Calculated properties

[HSE06] LiCu3HfS4 (lithium copper hafnium sulfide) in P-43m, #215: calculated energy band gap = 3.16 eV
[r2SCAN] Ca4N3 (calcium nitride) in Fd-3m, #227: crystallographic density Dx = 2.60 g/cm^3, energy relative to the most stable decomposition products = 139 meV/atom, cohesive energy Ec = 4.03 eV atom⁻¹, density of states at the Fermi level = 0.80 per eV per atom
[PBE] NbVC2 (niobium vanadium carbide) in R-3m, #166: G-modulus = 207 GPa, Young's modulus = 504 GPa
[r2SCAN] K2WTcO6 (potassium tungsten technetium oxide) in Fm-3m, #225: saturation magnetic polarisation Js = 0.00 T
[HSE06] Li2SrMgP2 in P3m1: calculated energy band gap = 1.97 eV
[HSE06] potassium pyrosulphate (K2S2O7) in C2, #5: formation enthalpy = -1.70 eV atom⁻¹ [experiment: K2S2O7 (C2/c): formation enthalpy -1986.6 kJ/mol (298 K)]
[r2SCAN] La2OF4 in Cc, #9: crystallographic density Dx = 6.33 g/cm^3, cohesive energy Ec = 6.33 eV atom⁻¹
[r2SCAN+rVV10] LaPdSb (lanthanum palladium antimonide) in P63mc, #186: calculated energy band gap = 0.00 eV
[G0W0 with the Bethe-Salpeter equation (from r2SCAN)] CsLi2BS3 in Pnma, #62 (remark: estimated for the indirect exciton, with the direct one at 3.97 eV): calculated optical gap E_opt from G_0W_0 plus the Bethe-Salpeter equation = 3.88 eV
[r2SCAN] Ba5Al5Pb in P-6m2: formation enthalpy = -0.44 eV atom⁻¹
[r2SCAN] 3R-silver iron oxide: crystallographic density Dx = 6.57 g/cm^3, energy relative to the most stable decomposition products = -6 meV/atom, cohesive energy Ec = 4.42 eV atom⁻¹ [experiment: density 6.39 g/cm³ (delafossite, single crystal, Berman balance in toluene)]
[r2SCAN+U] PbFe2O4 (lead iron oxide) in P63, #173: calculated energy band gap = 3.33 eV
[r2SCAN] FeRh3 in I4/mmm: crystallographic density Dx = 11.25 g/cm^3, energy relative to the most stable decomposition products = 27 meV/atom, cohesive energy Ec = 5.34 eV atom⁻¹, density of states at the Fermi level = 0.72 per eV per atom
[r2SCAN] Mn2RhP2 in P-4m2: magnetization M = 0.00 μB per atom
[r2SCAN] Ca2MnOsO6 (calcium manganese osmium oxide) in P21/m, #11: atomic volume = 11.3 A^3/atom
[HSE06] digallium trisulfide (Ga2S3) in R3m, #160: calculated minimum direct band gap = 2.97 eV [experiment: Ga2S3 (Cc): band gap 3.2 eV]